DFT results

r2SCAN gives the Cr$_{\mathrm{i}}$ defect in Mo$_{2}$C [Pbcn, no. 60] a q$_{Bader}$(Cr) of 0.54 e, a μ(Cr) of 0 μB, a relaxation volume of 11.2 Å³, a shortest Cr-C interatomic distance of 2.13 Å and a shortest Cr-Mo interatomic distance of 2.16 Å.
r2SCAN gives vacancy-mediated migration of chromium in Ru$_{2}$Al$_{3}$ [I4/mmm, no. 139] (occupying the Al lattice site, associated with a missing Al atom) a QTAIM (Bader) net atomic charge of Cr at the saddle point of 0.62 e, a magnetic moment of Cr at the transition state of 2.01 μB, a V$_{rel}$ (saddle point) of -6.6 Å³, a closest Cr-Ru contact in the saddle-point configuration of 2.49 Å and a closest Cr-Al contact in the saddle-point configuration of 2.57 Å.
r2SCAN predicts that Cr migration by the interstitial mechanism in MoN [Pnma] (axes b < c < a) has a QTAIM (Bader) net atomic charge of Cr at the saddle point of 0.90 e, a magnetic moment of Cr at the transition state of 0 μB, a V$_{rel}$ (saddle point) of 17.8 Å³, a closest Cr-N contact in the saddle-point configuration of 1.86 Å and a closest Cr-Mo contact in the saddle-point configuration of 1.94 Å.